Calculated properties

## aqueous Si-O scission with HF2⁻ as the etching species (Si(OH)F2-OSiH3 cluster for SiO2), plus 3 explicit H2O, etchant conc. 1 M, proceeding associatively
DLPNO-CCSD(T)/CBS//B3LYP-D4 plus ωB97M-V/SMD solvation results
remark: this method missed its lab check
ΔG(separated reactants → reactant complex) at 25 °C: 19.7 kJ/mol
G(TS1) − G(separated reactants) for Si–F formation at 25 °C: 35.2 kJ/mol
ΔG of the first intermediate (adduct) vs. separated reactants at 25 °C: -1.1 kJ/mol
Gibbs free energy of TS2 (Si–F bond formation with H transfer) relative to the separated reactants at 25 °C: 36.9 kJ/mol
G_rel of intermediate 2 (adduct, 25 °C, reference: reactants at infinite separation): 22.2 kJ/mol
relative free energy ΔG of the adduct INT3 at 25 °C with the separated reactants as reference: 3.3 kJ/mol